Simulation summary

| Crystal | Symmetry | System | Functional | Remark | Result | experiment |
|---|---|---|---|---|---|---|
| GdCo2Ge2 | I4/mmm | - | HSE06 | not the ground state | magnetic moment per atom 1.40 μ_B/atom | - |
| LaRuSn | P4/nmm | - | PET-MAD-S 1.6 (machine-learned potential) | without LO-TO splitting | highest Γ-point phonon frequency 197 cm⁻¹ | - |
| Hf2Ti2S5Se3 | No. 6 | - | r2SCAN+D3(BJ) | - | formation energy -1.61 eV per atom | - |
| MnFeCo2Ni4 | No. 25 | -4.5% biaxial strain in the (001) plane | r2SCAN | - | maximum distance from Mn to its first-shell neighbors 2.583 angstrom; relative change in the (001) interplanar spacing 6.037 % | - |
| TiRu4In | No. 216 | - | HISS | - | computed band gap Eg 0.00 eV | - |
| Ba2GeTe3 | No. 164 | - | LDA | - | volume 35.2 Å³/atom | - |
| CdS | R3m | at 6 GPa | PBEsol | - | electron band mass 0.13 m_e | CdS (phase not stated) at ambient pressure: electron mass 0.21 m_e (weighted average over directions) |
| CdHgSe2 | No. 115 | - | PET-OMat-S (machine-learned potential) | - | formation energy -0.41 eV per atom | - |
| FeCoPtAu5 | No. 25 | - | PET-OMat-S (machine-learned potential) | - | volume 16.2 Å³/atom | - |
| Be3HgSe4 | No. 215 | - | PBEsol | - | electron band mass 0.14 m_e | - |
| Ca2MoSeO8 | I-4 | +5.4% shear strain between [110] and [001] | DD-RSH-CAM | - | computed band gap Eg 7.23 eV | - |
| HfFeCu4 | No. 216 | - | HISS | - | maximum spin magnetic moment on a single atom 2.968 μ_B | - |
| W2MoSe6 | No. 187 | +0.75% biaxial strain in the (0001) plane | evGW0@r2SCAN | - | computed band gap Eg 1.48 eV | - |
| FeSnPb | Ima2 | on the lattice of RuSnPb | v2-sregTM | - | magnetic moment per atom 0.67 μ_B/atom | - |
| Pt2S3Te | No. 12 | - | rev-vdW-DF2 | - | average DOS within approximately ±0.4 eV of the Fermi level 0.207 states/eV per atom; ΔE vs. Pm order 5.617 meV/atom | - |
| Zn2SnGeN4 | No. 31 | +2.25% biaxial strain in the (010) plane, other dimensions held | WC | - | computed smallest direct gap 0.604 eV | - |